Calculated properties

| Compound | Space group | Theory | Strain ε of the best symmetry-retaining coincidence lattice with Si(111) [%] | MCIA on the silicon (111) substrate for mismatch up to 2% [Å²] | Lattice mismatch strain with Si(111) for the best simple match that retains symmetry [%] | Strain ε at the optimal simple lattice match with Si(111) [%] |
|---|---|---|---|---|---|---|
| PrHS | P63/mmc | r2SCAN | 3.3 | 154 | 3.3 | 3.3 |
| Y2O2(O2) | P31m | r2SCAN | 1.5 | 39 | 1.5 | 1.5 |
| Ba3TiO5 | R3c | r2SCAN | 1.5 | 51 | 1.5 | 1.5 |